DFT results

According to LDA, HfS2 (hafnium sulfide) (No. 227) has a total energy relative to the octahedrally coordinated 1T polytype of 13.28 meV atom⁻¹.
At the HSE06+D3(BJ) level, SnS2 (tin sulfide) (No. 166) (remark: doubtful: it includes the strain energy of another functional's geometry) shows a total energy relative to the octahedrally coordinated 1T polytype of 0.59 meV atom⁻¹.